DFT results

SnCd₂Se₃ (P3̄m1, No. 164), same cell size and shape as Pb₂SnSe₃ by SevenNet-0 (machine-learned potential) -> c11 30.37 GPa, c12 34.57 GPa, c13 14.55 GPa, c33 53.69 GPa, c44 0.09 GPa
Pt₂P (Fm3̄m, No. 225) by r2SCAN meta-GGA (remark: doubtful: the cell is unstable against strain in DFT) -> c11 104.9 GPa, c12 262.1 GPa, c44 33.64 GPa
InLi (Pm3̄m, No. 221), same cell size and shape as LiPb by CHGNet 0.3.0 (machine-learned potential) -> c11 2.04 GPa, c12 10.97 GPa, c44 3.54 GPa
PbZnSeTe (R3m) by MACE-MPA-0 (machine-learned potential) -> c11 50.42 GPa, c12 21.44 GPa, c13 12.80 GPa, c33 30.96 GPa, c44 -0.03 GPa
calcium titanium trioxide (CaTiO₃) (R3m, No. 160) by DFT (PBE) (remark: doubtful: the cell is unstable against strain in DFT) -> c11 265.2 GPa, c12 94.53 GPa, c13 67.54 GPa, c33 191.8 GPa, c44 -382.1 GPa
PbSnSe2 (P4mm) by rev-vdW-DF2 (remark: doubtful: the cell is unstable against strain in DFT) -> c11 21.46 GPa, c12 76.87 GPa, c13 16.54 GPa, c33 32.67 GPa, c44 2.53 GPa
Cs₂GeI₆ (Fm3̄m, No. 225) by DFT (PBE) (remark: doubtful) -> c11 14.11 GPa, c12 14.42 GPa, c44 7.94 GPa
SnCuPd₂ (P6̄m2, No. 187) by PET-OMat-S (machine-learned potential) -> c11 108.5 GPa, c12 116.0 GPa, c13 90.42 GPa, c33 188.1 GPa, c44 49.05 GPa
Mg₄As₂S (P6̄m2, No. 187) by PET-OMat-S (machine-learned potential) (remark: doubtful: the cell is unstable against strain in DFT) -> c11 65.36 GPa, c12 37.96 GPa, c13 21.78 GPa, c33 95.33 GPa, c44 -4.66 GPa
cuprite (dicopper oxide) by AM05 -> c11 128.3 GPa, c12 123.0 GPa, c44 -5.12 GPa [experiment: C11 116.5 GPa (pulse-echo), C12 105 GPa, C44 13.6 GPa (cuprite, 293 K)]
AlYLa₂O₆ (R3̄, No. 148) by CHGNet 0.3.0 (machine-learned potential) -> c11 224.9 GPa, c12 122.6 GPa, c13 82.67 GPa, c33 206.2 GPa, c44 8.58 GPa
SrC2 (I4/mmm), on the lattice of BaC2 by PET-OMAD-S (machine-learned potential) -> c11 59.10 GPa, c12 -4.87 GPa, c13 7.79 GPa, c33 60.48 GPa, c44 -6.74 GPa
A15 AlV₃ by DFT (PBE) (remark: doubtful: the cell is unstable against strain in DFT) -> c11 210.9 GPa, c12 143.2 GPa, c44 -0.02 GPa
Heusler Ni₂MnSb (Fm3̄m, No. 225) by SevenNet-l3i5 (machine-learned potential) -> c11 82.98 GPa, c12 110.6 GPa, c44 61.61 GPa
Al₂GaYN₄ (P3m1, No. 156) by PET-MAD-S 1.6 (machine-learned potential) (remark: doubtful: the cell is unstable against strain in DFT) -> c11 284.5 GPa, c12 96.01 GPa, c13 107.4 GPa, c33 307.3 GPa, c44 -33.50 GPa
Zr3Si3P8 (P-6) by PET-OMAD-S (machine-learned potential) -> c11 112.6 GPa, c12 117.0 GPa, c13 38.37 GPa, c33 41.31 GPa, c44 -1.07 GPa